Calculated properties

DFT-PBEsol run on beta-GaN finished: static k value = 11; vs lab value: static permittivity 9.3 (zincblende)
DFT-PBEsol run on TiSi3O8 (space group Cmmm, no. 65) finished: static k value = 23
PBE+D3(BJ) run on Mo2Se3Te (space group P3m1, no. 156) (remark: doubtful) finished: static k value = 16
DFT-PBEsol run on Mg3CdO4 (space group Pm-3m, no. 221), (001) biaxial strain, ε = -1% finished: static k value = 18
DFT-r2SCAN run on BaSnP2O8 (space group C2/m) finished: static k value = 10
DFT-PBEsol run on cubic perovskite KMgF3, (001) plane strained biaxially by +3%, remaining dimensions unchanged finished: static k value = 9; vs lab value: unstrained KMgF3 (Pm-3m): static permittivity 5.98
DFT-PBEsol run on Cs4SeS4 (space group P-43m, no. 215), (111) biaxial strain, ε = +1.5% finished: static k value = 14
DFT-PBEsol run on B5P3As2 (space group R3m, no. 160) finished: static k value = 10
PBE+D3(BJ) run on LiOH (space group P4/nmm), -2.4% uniaxial strain along [110], other dimensions held finished: static k value = 8
DFT-PBEsol run on Ge2SiN4 (space group Cc, no. 9), -3% uniaxial deformation along [010], cell otherwise fixed finished: static k value = 11
DFT-PBE run on CsRbClI (space group R3m, no. 160) finished: static k value = 6
DFT-PBE run on WTeO6 (space group R-3, no. 148), (0001) biaxial strain, ε = +2% finished: static k value = 37
DFT-PBEsol run on α-PbF2 (space group Pnma) finished: static k value = 38; vs lab value: PbF2 (phase not stated): static permittivity 26.3 (298 K)
DFT-PBEsol run on zinc blende CdS (space group F-43m, no. 216) (remark: doubtful) finished: static k value = 10; vs lab value: CdS (wurtzite, P63mc): static permittivity 10 (300 K)
DFT-PBE run on TiO2 (space group Fd-3m, no. 227), at p = 3 GPa finished: static k value = 7; vs lab value: TiO2 (rutile, P42/mnm) at ambient pressure: static permittivity 90 (microwave substrate)
DFT-PBEsol run on CsCl-type RbCl finished: static k value = 8; vs lab value: RbCl (Fm-3m): static permittivity 4.91 (single crystal, 298 K)